Bi₂Te₃ (bismuth telluride) (Pnma), 2D form, 2-layer
functional: TM
ionization energy: 5.06 eV
observed: Bi2Te3 (R-3m): ionisation energy 5.3 eV (photoemission threshold)

anti-ReO3-type sodium nitride, point defect C_N, 1/8 substitution
functional: revTPSS
density of states within about 0.4 eV of the Fermi level: 0.620 states/eV per atom

LaAg₈Te₆ (R-3)
functional: r2SCAN meta-GGA
density of states within about 0.4 eV of the Fermi level: 0.401 states/eV per atom
shear modulus (Hill average): 10.56 GPa
Young's modulus (Hill average): 27.82 GPa
elastic constant C11: 40.00 GPa
elastic constant C12: 19.41 GPa
elastic constant C13: 16.29 GPa

Nb13Au3 (Pmmm), neutral Nb vacancy (site 4 of 6), 32-atom cell
functional: r2SCAN meta-GGA
mean outward shift of the defect site's first shell of neighbours: -0.004 Å
largest shift of a host atom: 0.168 Å

Nb₁₂MoAl₃ (Pmmm), neutral point defect v_Nb (site 5 of 5), vs. pure elements, 32 atoms/cell
functional: r2SCAN+D3(BJ)-ATM
formation energy: 3.07 eV

Al2S2Se (I41md), neutral S vacancy, 40-atom cell, from the pure elements
functional: AM05
remark: doubtful: it includes the strain energy of another functional's geometry
formation energy: 3.39 eV

B2 TiRu
functional: HSE06 hybrid DFT
density of states within about 0.4 eV of the Fermi level: 0.160 states/eV per atom

La₈As₃Se₅ (R-3m), neutral point defect v_Se (site 1 of 3), vs. pure elements, 32 atoms/cell
functional: DFT-LDA
remark: doubtful: it includes the strain energy of another functional's geometry
formation energy: 4.84 eV

tetragonal tungsten trioxide (P4/ncc), point defect Mg_W, 1/8 substitution
functional: r2SCAN meta-GGA
remark: doubtful: the cells may differ in a second way, such as a distortion that only some of them made, so their differences needn't come from the stated change
substitution energy: 8.13 eV

ordered In₀.₆₂₅Al₀.₃₇₅P₀.₈₇₅As₀.₁₂₅ (R3m), neutral point defect As_P (site 2 of 7), vs. pure elements, 64 atoms/cell
functional: r2SCAN+D3(BJ)-ATM
formation energy: 0.18 eV

MnRu₂As (P4/mmm)
functional: PBEsol+DMFT
largest lasting moment of a d shell in the paramagnet: 3.453 μB
largest instantaneous moment of a d shell: 3.641 μB

(001) NaCl-type neptunium antimonide surface, 15.3-Å-thick slab
functional: PBEsol+D3(BJ)-ATM
work function: 4.03 eV

MnFe₃Ni (I4mm)
functional: MEAM (force field)
lowest optical phonon at the zone centre (negative if imaginary): 157.2 cm⁻¹

(010) BaSn₂Te₃ surface (P-1), 7.0-Å-thick slab
functional: GGA-PBEsol
ionization energy: 5.07 eV

(101) CsCo₂S₂ surface (I4/mmm), 3.6-Å-thick slab
functional: r2SCAN meta-GGA
mean distance to the nearest neighbour: 2.396 Å
distance between the film's outermost nuclei: 2.716 Å
shortest distance between two atoms: 2.116 Å

MgPtIn, (100)-oriented slab, around 14 angstroms thick, outermost indium swapped out for aluminum
functional: GGA-PBEsol
mean distance to the nearest neighbour: 2.668 Å
height between the outermost atoms: 12.15 Å
distance from a replaced site to the nearest atom of the rest of the film: 2.463 Å

L12 NbRu₃, point defect Al_Nb, 1/8 substitution
functional: HSEsol
density of states within about 0.4 eV of the Fermi level: 0.815 states/eV per atom

Pb₂CdO₂I₂ (C2/m)
functional: HSE06 hybrid DFT
mean electron effective mass: 0.43 m_e

LiCd₂AlSe₄ (I-4), point defect Sn_Al, 1/5 substitution
functional: r2SCAN meta-GGA
substitution energy: 2.42 eV

ordered In₀.₂₅Ga₀.₇₅Se (P2/m), 2D form, 2-layer
functional: HSE06+D3
theoretical smallest direct gap: 2.276 eV
hole mass (harmonic mean over directions): 3.062 m_e

(10-10) Li₃CeSb₂ surface (P-3m1), 7.9-Å-thick slab
functional: HISS
largest spin moment on one atom: 1.002 μB

Be2Hf (P6/mmm), (11-20) surface, 7.5 Å film
functional: r2SCAN+SOC
work function: 4.39 eV

Mg₆RhAg (I4/mmm)
functional: sX-LDA
density of states within about 0.2 eV of the Fermi level: 0.302 states/eV per atom

YRh4Ge2 (P42/mnm), (001) surface, 9.6 Å film
functional: GGA-PBEsol
work function: 4.49 eV

In₂AlNP₂ (Imm2)
functional: r2SCAN meta-GGA
volume: 19.8 Å³/atom

In₅AlN₅As (P1), neutral point defect Oᵢ, vs. pure elements, 24 atoms/cell
functional: r2SCAN+D3(BJ)
remark: doubtful: it includes the strain energy of another functional's geometry
formation energy: -0.69 eV

ordered SnAs₀.₈P₀.₂ (I4/mmm)
functional: r2SCAN+SOC
theoretical band gap: 0.00 eV

ScAl3C3 (P63/mmc), Pb substituting for Sc, 1 in 6
functional: r2SCAN meta-GGA
lattice constant a: 3.363 Å
lattice constant c: 16.90 Å
mean distance from the doped site to its 6 nearest neighbours: 2.549 Å
change in volume per atom: 2.009 %

(11-20) FrPbCO₃F surface (P-6m2), 13.5-Å-thick slab
functional: N12-SX
electron affinity: 1.41 eV

ScCu₄Ga₃O₈ (P2/m)
functional: B3PW91
theoretical widest gap near the Fermi level: 2.963 eV
theoretical gap between filled and empty levels: 2.963 eV

Sc3Cd2InO8 (Cm)
functional: r2SCAN+D3(BJ)
mean electronic relative permittivity: 4.348
long-wavelength refractive index (mean over directions): 2.085

ordered Sr₀.₅Ca₀.₅CrO₄ (I-4m2)
functional: HSE06 hybrid DFT
lattice constant a: 7.424 Å
lattice constant c: 6.385 Å